First-principles data

We ran HSE06 hybrid DFT on carbon substituting for oxygen together with added hydrogen near the amorphous Al2O3/amorphous InGa3Zn2O8 interface (1.8 Å into the amorphous InGa3Zn2O8 from interface 1) (remark: one site in one model; one charge is only metastable; the glass itself may hold the carrier; the passivant doesn't stay bonded at the defect; includes a wider rearrangement of the stack; an unsure charge correction; this method missed its lab check) and found that its transition level above valence band of amorphous InGa3Zn2O8 (+7/+5) is 3.61 eV and its transition level above valence band of amorphous InGa3Zn2O8 (+7/-1) is 3.11 eV.
We ran HSE06 hybrid DFT on near-interface In_Hf in an a-HfO2/a-InGa3Zn2O8 stack (2.2 Å into the amorphous HfO2 from interface 2, at a site bonded to 6 O) (remark: one site in one model; a metastable level; the glass itself may hold the carrier; this method missed its lab check) and found that its transition level above valence band of amorphous InGa3Zn2O8 (0/-1) is 0.95 eV, its transition level below conduction band of amorphous InGa3Zn2O8 (0/-1) is 1.91 eV, its transition level above valence band of amorphous HfO2 (0/-1) is 0.87 eV and its transition level below conduction band of amorphous HfO2 (0/-1) is 4.69 eV.